OFR2 gives rhombohedral HfNb4MoN6 [No. 146] a N(E) within ~0.4 eV of E_F of 0.200 states/eV per atom.
PBEsol gives neutral Va_Au in tetragonal FeRh4AuGa2 [No. 123] (supercell of 32 atoms) an average nearest-neighbor outward relaxation at the defect site of -0.053 angstrom and a greatest distance moved by any host atom of 0.096 angstrom.
TPSSh gives monoclinic In2Ga3P2Sb3 [No. 8] a calculated widest gap in the density of states around E_F of 0.615 eV and a calculated ε(lowest unoccupied) − ε(highest occupied) of 0.615 eV.
r2SCAN+SOC gives the (110) face of tetragonal La5PtZn4 [No. 123] (film 10.4 angstroms in thickness) a N(E) within ~0.2 eV of E_F of 0.794 states/eV per atom.
LDA predicts that cubic Bi2Pd [No. 225] (remark: doubtful: it includes the strain energy of another functional's geometry) has a ΔE_f of -0.25 eV atom⁻¹.
r2SCAN+D3(BJ) predicts that P_S in monoclinic In3Se2S [No. 12] (site fraction 1/6) (remark: doubtful: the cells may differ in a second way, such as a distortion that only some of them made, so their differences needn't come from the stated change) has a per-atom volume change ΔV/V_0 of -2.610 %.
PBEsol predicts that neutral Rb_i in rhombohedral RbHS [No. 160] (supercell of 36 atoms) (remark: doubtful: the moment doesn't fit the electron count, so bands are partly filled on this k-mesh) has a net spin magnetic moment per cell of 0.750 μ_B and a largest on-site spin moment of 0.061 μ_B.
r2SCAN predicts that the (100) surface of In2AlNAs2 [I-4m2] (7.9 Å film) has a nearest-neighbor distance averaged over all atoms of 2.298 angstrom, an extent of the slab's atomic coordinates along the surface normal of 6.645 angstrom and a shortest interatomic distance of 2.135 angstrom.